formula & space group & method & result \\
\hline
(ClO$_{2}$)GeF$_{5}$ & C222$_{1}$, orthorhombic & HSE06 & calculated band gap 3.93 eV \\
Na$_{3}$H$_{2}$At & I4/mmm, tetragonal & r2SCAN & mean Bader basin volume (Na) 10.3 Å³; mean Bader basin volume (H) 18.4 Å³; mean Bader basin volume (At) 58.9 Å³ \\